ωB97M-V/SMD//B3LYP-D4 with 12 explicit outer waters plus a DLPNO-CCSD(T) correction found without them predicts that the formation of [MoO3(C6H5O3)(OH)]²⁻ from [MoO4]²⁻ and C6H6O3 in aqueous solution (ligand, in any protonation state: maltolate) (remark: not checked against measurements, and ωB97M-V/SMD's mean absolute error on binding constants is 2.5 log units) has a log K_eq at 25 °C of 1.2.

rev-vdW-DF2 gives the reaction TiCp2* → Ti(Cp)* + (Cp)* on N/Ti-terminated TiN(100) (remark: this method missed its lab check; the saddle has no imaginary mode on a rigid slab; DFT didn't follow the whole path) an activation energy from the adsorbed reactant of 0.57 eV.

r²SCAN gives carbon-doped AlAs (F-43m) with a dopant concentration of 6.8×10²⁰ atoms/cm³ (3.12% of the arsenic replaced) (periodic dopants in the neutral charge state, lattice vectors of the r2SCAN-relaxed undoped host, spin-orbit effects omitted) (remark: not checked against measurements) a number of delocalised holes introduced per dopant of 1.

finite-field PBEsol gives those unreacted O-H bonds that were held in place (8 per cell) around the step O-H* + SiMe3(NMe2) → O-SiMe3* + HNMe2 on MgO(111) bearing 13.1 bridging OH per nm² (0.9 nm² surface cell) (remark: not checked against measurements; each bond is taken as a local mode) a total IR intensity of their stretching modes before the reaction step (electric field normal to the surface) of 18 km/mol.

HSE06 on r²SCAN geometries predicts that a Ga atom (neighbours O at 1.91, 1.93, 1.94 and 2.08 Å; H at 1.68 Å; nearest metal In at 2.96 Å; 1.58 Å from the defect) at an O vacancy holding one H (charge 0; as H on metal; the missing O was bonded to 2 In and 1 Ga; nearest metals Ga at 1.6 Å, In at 1.7 Å, Ga at 3.3 Å, In at 3.4 Å and Zn at 3.5 Å) in amorphous phase of In-Ga-Zn-O with 2:1:2 cation stoichiometry (remark: not checked against measurements; a learned potential made the glass; it may ionize in a larger cell; this method's Ga and In couplings were 30 to 70% too small in two measured radicals; the isotropic part lacks core polarization; this form is never the stable one in HSE06) has an A_iso(⁶⁹Ga) of -96.0 MHz, a ⁶⁹Ga principal hyperfine coupling (smallest in magnitude) of -82.0 MHz, a ⁶⁹Ga hyperfine tensor eigenvalue of second-largest magnitude of -103 MHz and a largest-magnitude principal value of the ⁶⁹Ga hyperfine tensor of -104 MHz.

rev-vdW-DF2 on r²SCAN+rVV10 geometries gives the reaction Te-O + H2O → Te-OH + H-O of one molecule with one Te-O bond in amorphous phase of TeO2 (bond with min. E_TS among those tested) (remark: barely checked against measurements; a learned potential made the glass; probably about 0.2 eV too low, to judge by coupled cluster on molecules; the molecule may have easier ways to react; a higher saddle may lie on the way; includes the molecule's move from another atom, where it may react more easily) a barrier to reaction from the molecule's energetically most favourable state beside the bond of 0.46 eV.

optB88-vdW//rev-vdW-DF2 predicts that the reaction Al(dmap)(CH3)* → Al(dmap)* + CH3* on Al/Ni-terminated NiAl(110) precovered with 3.2 Al(CH3) per nm² (0.94 nm² cell, dmap: 1-dimethylamino-2-propoxide) (remark: this method puts whole depositions too far uphill) has a surface reaction energy ΔE, each adsorbate in its own cell of 0.72 eV.

r²SCAN + T-matrix and Boltzmann transport predicts that N_O in α-gallium(III) oxide (charge state +5, off-site N (interstitial–vacancy-like), free-carrier scattering neglected, defect concentration 1×10²⁰ cm⁻³) (remark: this method missed its lab check on dopants that give free carriers; the defect's scattering is probably a little low) has an average inverse relaxation time for phonon-defect scattering at 1.5 THz of 19 ns⁻¹, an average inverse relaxation time for phonon-defect scattering at 2 THz of 74 ns⁻¹, an average inverse relaxation time for phonon-defect scattering at 3 THz of 410 ns⁻¹, an average inverse relaxation time for phonon-defect scattering at 4 THz of 270 ns⁻¹, an average inverse relaxation time for phonon-defect scattering at 6 THz of 260 ns⁻¹ and an average inverse relaxation time for phonon-defect scattering at 8 THz of 280 ns⁻¹.

HISS gives Fe_Si in sinoite (disilicon dinitride oxide) (spin magnetic moments of 5 and 4 μB in charge states -1 and -2, respectively) a ΔQ in the one-dimensional configuration coordinate diagram (-1/-2) of 1.46 amu^½ Å and a max. atomic displacement, -1/-2 of 0.19 Å.

r²SCAN gives Mo migration by the vacancy mechanism in HfC (Fm-3m) (on Hf's site, paired with a vacancy of Hf) (remark: not checked against measurements) a solute–vacancy binding energy (positive = attractive) of 0.81 eV.

LAK on r²SCAN geometries gives a Zn atom (bonded to 4 O; 3.98 Å from the defect) at interstitial H (charge +1; as a hydroxyl; nearest metals Zn at 2.4 Å, Zn at 2.4 Å, Zn at 2.6 Å, Zn at 2.6 Å and In at 2.7 Å) in non-crystalline In-Zn oxide of metal composition In:Zn = 1:5 (remark: such values missed their lab check; a learned potential made the glass) a ⁶⁷Zn C_Q of 13.6 MHz.

r²SCAN+rVV10 gives the reaction N-Ta(NMe2)4* + NH3 + NH3 → N-Ta(NH2)(NMe2)3* + HNMe2 + NH3 (co-reactant's ligand exchange; following N-H* + Ta(NMe2)5 → N-Ta(NMe2)4* + HNMe2; the grafted Ta is bonded to one NH of the surface) on (0001) face of β-Si3N4 bearing 6.0 NH2 and 6.0 NH per 100 Å² (cell area 1.50 nm²) (remark: not checked against measurements) a ΔE_coads, both molecules before reaction, negative if bound of -0.49 eV, an E(separated products) − E(separated reactants) of -0.03 eV, a net energy change from isolated reactants to isolated products at the most favorable site examined of -0.17 eV, a ΔE (separated reactants → adsorbed products, before desorption) of -0.76 eV and a desorption energy for both volatile products of 0.73 eV.

RPBE on rescaled r²SCAN geometries predicts that a freestanding (110) thin film (t = 4.94 nm) of cubic tungsten (Im-3m) (thickness of 22 atomic planes) (remark: not checked against measurements) has a per-atom excess energy E_exc vs. bulk (0 K) of 0.128 eV/atom and an effective surface energy γ_eff at 0 K (excess energy per nominal area) of 3.11 J/m².

GGA-PBEsol predicts that Co segregated to the Ir(111)/Ru(0001) coherent interface (area per solute 0.77 nm², surface cell ratio 1:1, relative rotation 0°, residual Ru strain 0.5% / 0.5%) (remark: the same calculation in r2SCAN missed its lab check; an idealized interface, with no sites tried inside the Ru; the conductor would break within itself first) has a change in ideal work of separation per segregant atom, Rice-Wang thermodynamic model, segregant on the Ru fracture surface (negative if embrittling) of 0.96 eV.

r²SCAN-D4//ωB97X-D3(BJ) gives the gas-phase formation of NiH2 and BH2Cl from NiHCl and BH3 via ligand exchange (remark: not checked against measurements; a ground state's spin is unsure) a ΔH_rxn at 298 K of 45.5 kJ/mol.

LDA predicts that m-phase HfO2 (P21/c) containing calcium at 3.12% and tantalum at 6.25% of all cations (fully relaxed, single Hf29Ta2CaO64 SQS) (remark: not checked against measurements) has a shortest lattice parameter of the pseudocubic cell of 5.048 Å, an intermediate pseudocubic lattice parameter of 5.142 Å and a longest pseudocubic axis of 5.212 Å.

LDA on r²SCAN+rVV10 geometries gives a shorted capacitor of wurtzite Al0.67Sc0.33N (0001) between Pt(111) electrodes (8 cation planes thick, ordered alloy with zigzag chains of the rarer cation, fcc Pt strained to fit the film, abrupt single-domain model, with Mo in place of the metal of the electrode's first plane at its top interface, polarized away from the top interface) (remark: the same calculation in HSE06 missed its lab check; an electrode reconstructed) a Φ_n (P pointing away from the interface) of 0.55 eV, a Schottky barrier for electrons Φ_Bn (P toward the contact) of 1.90 eV, a Schottky barrier for holes Φ_Bp (P away from the contact) of 2.33 eV and an E_F − E_V at the interface that the polarisation points towards of 0.98 eV.

r²SCAN-D4//ωB97X-D3(BJ) gives the gas-phase oxidative addition NbCp(CO)3 + H2O → NbHCp(OH)(CO)3 (remark: the same calculation in ωB97M-V missed its lab check on activation energies) an enthalpy of activation at 298 K (singlet pathway, from separated reactants) of 11.1 kJ/mol.

r²SCAN + transition-state theory with a kT/h prefactor predicts that a Si dangling bond (backed by one Ge, one O and one Si) near the interface of HfO2/SiO2 on Si0.75Ge0.25(001) strained to Si (0.6 Å into the Si0.75Ge0.25 from interface 1, the upper (001) face of Si0.75Ge0.25 against SiO2, total charge 0, reaction: Si• + H2O → Si-OH + H) (remark: one path at one site in one model; the released atom ends up bonded, not free; an end point may not be fully relaxed; the path dips below its start; not checked against measurements) has a log10 k_f (k_f in s⁻¹, ZPE-corrected) at 125 °C of 11.0 and a log10 k_f (k_f in s⁻¹, ZPE-corrected) at 400 °C of 12.0.

r²SCAN-D4/SMD//B3LYP-D4 predicts that the aqueous cleavage of the Ti-N bond of TiF3-NHTi(OH)3 (a cluster model of the oxidised surface of a nitride of Ti) by HF2⁻ (3 further explicit waters, etchant at 1 mol/L, a path on which the metal first binds the new group) (remark: this method missed its lab check; the metal has fewer neighbors than in many solids, so may react far more easily than its film; the metal may hold too few waters; ωB97M-V's barriers on metals are below measured ones; forms with a further bridge, which can be much lower, were left out) has a maximum Gibbs energy rise from the reactants or any minimum to a later transition state at 25 °C of 39.4 kJ/mol and a base-10 logarithm of the per-bond Eyring rate in s⁻¹ at 25 °C and an etchant concentration of 1 mol L⁻¹ of 5.9.

r²SCAN gives Al on Zn's site next to a vacancy of Zn in wurtzite ZnO (P63mc) (charge -1, C1 symmetry, local vibrational mode: the 7th highest of 7 found about its light atoms, in a phonon gap) (remark: its lab check passed, but had no case like this; the defect has a further local mode, which wasn't calculated) a wave number within the harmonic approximation of 311 cm-1.

DD-PBE0 on HSE06 geometries gives Rh_Hf in m-hafnia (charge +1, spin 1, about C1 symmetry, nucleus: Hf with 7 O at 2.02 to 2.30 Å, 3.45 Å from the atom with the most spin) a Voronoi spin population of the atom of 0.001 electrons.

DD-RSH-CAM gives S on Ge's site in GeSi3 (P-4m2) (an ordered alloy) (remark: a less sure level; a charge may not be stable; this method missed its lab check on levels) a zero-phonon energy for electron capture at a centre of charge +2 of 0.52 eV, a reorganization energy for electron capture by the q = +2 defect of 0.04 eV, a peak emission energy E_em for electron capture at charge +2 (if radiative) of 0.48 eV and a spectral width of the emission at T = 300 K (e⁻ capture, initial q = +2) of 0.11 eV.

ωB97M-V/C-PCM//B3LYP-D4 gives the aqueous cleavage of the Si-O bond of SiF3-OSiF3 (a cluster model of SiO2) by HF2⁻ (3 further explicit waters, etchant at 1 mol/L, associative path) (remark: this method missed its lab check; the change with temperature is unreliable; rough, as its top isn't a saddle) a base-10 logarithm of the per-bond Eyring rate in s⁻¹ at 80 °C and an etchant concentration of 1 mol L⁻¹ of 6.9.

rev-vdW-DF2 gives the reaction AlI3* → AlI2* + I* on Al/Co-terminated CoAl(110) precovered with 6.6 Cl per nm² (0.91 nm² cell) (remark: this method missed its lab check on clean surfaces' barriers; the saddle has no imaginary mode on a rigid slab; the layer rearranges into a higher form than its reference, and a lower one may exist; it binds differently on the clean surface) a transition-state destabilization relative to the clean surface, both energies referenced to the gas (positive = less stable) of 2.70 eV.

harmonic transition-state theory on optB88-vdW//rev-vdW-DF2 gives the SiH2Cl–H bond-breaking step SiH3Cl* → SiH2Cl* + H* on Si-terminated NiSi2(111) with 5.2 CH2CHCH2 nm⁻² preadsorbed (supercell area of 1.15 nm²) (remark: the same calculation in rev-vdW-DF2 missed its lab check on clean surfaces' barriers; the layer has a lower arrangement that the search missed; the surface itself rearranges; the layer rearranges into a higher form than its reference, and a lower one may exist; the search may have missed a lower arrangement of the layer) a log10 γ (reaction probability per gas-phase collision with the surface, no blocking by the layer, 300 °C) of -13.8.

rev-vdW-DF2 gives cyclo[CH(CH2CH3)CH2CH2CH2CH2] adsorbed on Ir(100) a vibrational zero-point energy change accompanying adsorption of -0.12 eV, a sum of net atomic Bader charges over the adsorbate of 0.12 e, a work function change upon adsorption at one adsorbate per 1.19 nm² of -0.88 eV and a harmonic ν_max of the adsorbate of 3021 cm-1.

GGA-PBEsol predicts that a single Ta_ad on bare, dimerized Ge(100) (buckled, p(2×2)) (remark: the same calculation in r2SCAN+rVV10 missed its lab check on barriers; it lies within the top layers, so is no ordinary adatom; assumes that the spin changes freely along the path) has an E_a for hopping along the fast-diffusion direction of 2.619 eV.

RPBE on rescaled rev-vdW-DF2 geometries predicts that migration of the S atom from a deeper site toward the Si-terminated (10-12) surface of TaSi2 (S areal density 1.0 nm⁻², from the energetically preferred site 2.15–4.3 Å below the surface to that in the top 2.15 Å) (remark: not checked against measurements; a host atom moved far off its site; metastable, as a structure with a displaced host atom lies over 1 eV lower; the saddle leads to a state with a displaced host atom; not the effective barrier, as the route passes a lower minimum that would trap the atom) has a transition-state energy relative to the initial state, excluding zero-point energy of 0.09 eV.

optB88-vdW//rev-vdW-DF2 gives the reaction Me-amd* → CH3NC(CH2)NCH3* + H* on Al/Cu-terminated θ-CuAl2(101) (Me-amd: N,N'-dimethylacetamidinate) (remark: not checked against measurements) a surface reaction energy ΔE, each adsorbate in its own cell of 0.52 eV.

rev-vdW-DF2 gives the reaction Si3H8* → SiH3SiHSiH3* + H* on Sc/Si-terminated ScSi(010) (axes c < a < b) (remark: this method missed its lab check; it probably has a faster way to split) an activation energy from the adsorbed reactant of 0.49 eV and an apparent activation energy relative to the gas-phase reactant of -1.78 eV.

LDA + Kubo-Greenwood on PBEsol geometries gives a random distribution of W on the Al sublattice of cubic aluminum (Fm-3m) (5.8 defects per 100 lattice sites, static lattice, directionally averaged) a ρ_0 of 42.3 μΩ cm and a ratio of residual resistivity ρ_0 to defect content of 7.3 μΩ cm per % of sites.